formula & symmetry & theory & result \\
\hline
Cs2Na(NH2)3 & P42/m & r2SCAN & field gradient Vzz (Na) 0.68 ×10²¹ V/m²; field gradient's asymmetry (Na) 0.63; quadrupole coupling size (Na) 1.70 MHz; highest NQR line (Na) 0.905 MHz \\
Sc2Mg2Ag2AuIn & P-4m2 & r2SCAN & nearest neighbours (Sc–Ag) 2.88 Å; nearest neighbours (Sc–Au) 2.88 Å; nearest neighbours (Mg–Ag) 2.89 Å; nearest neighbours (Mg–In) 2.98 Å \\